{"formula": "tBuOH adsorbed on amorphous Al2O3 with 7.2 OH per nm²", "case": "coverage 0.90 per nm², intact", "xc": "r2SCAN+rVV10", "remark": "one small patch, and a learned potential made the glass; the surface is metastable, as it has a lower form", "surface distortion energy [eV]": 0.40, "E_def(adsorbate) [eV]": 0.07, "interaction energy between the deformed adsorbate and the deformed surface [eV]": -1.67, "nonlocal correlation contribution to the adsorption energy (dispersion) [eV]": -0.34}